{"formula": "AlIn3Sc2N6", "sg": "Fmmm", "case": "Fmmm order with 67% unlike pairs", "xc": "PET-MAD-S 1.6 (machine-learned potential)", "bulk modulus [GPa]": 204}
{"formula": "ZnLi3", "sg": "Fm-3m", "xc": "revPBE+D3(BJ)", "bulk modulus [GPa]": 30}